{"compound": "ordered In0.875Ga0.125P0.125As0.875", "space_group": "P1", "system": "neutral In vacancy (VIn) (site 3 of 7), 32-atom simulation cell", "method": "hybrid DFT (HSE06)", "calculated gap between filled and empty levels [eV]": 0.000}
{"compound": "ordered Mg0.25Hg0.75Se0.25Te0.75", "space_group": "R3m", "method": "SOGGA", "calculated gap between filled and empty levels [eV]": 0.000}
{"compound": "trirutile-type MgO6Ta2", "system": "Re-for-Ta substitution (ReTa), on 1 of 8 sublattice sites", "method": "PBEsol0", "calculated gap between filled and empty levels [eV]": 2.072, "net spin moment of the cell [μB]": 2, "largest spin moment on one atom [μB]": 1.131}
{"compound": "Ge2Bi2Te5", "space_group": "R3m", "system": "Al substituting for Ge (site 2 of 2), 1 in 8", "method": "DFT (r2SCAN)", "calculated gap between filled and empty levels [eV]": 0.000}